Formula, Case, Functional, Remark, ⁸⁹Y Fermi contact coupling a_iso [MHz], Y-89 axial HFCC b (A∥ = a_iso + 2b) [MHz]
C-type yttria, "H–H defect pair (H_i–H_i), charge -1, spin 1/2, about C3 symmetry, nucleus: Y with 6 O at 2.25 to 2.34 Å, 4.44 Å from the atom with the most spin, mean of 3 alike", HSE06 hybrid DFT, this charge is never the stable one; the isotropic part lacks core polarization, -1.70, -0.22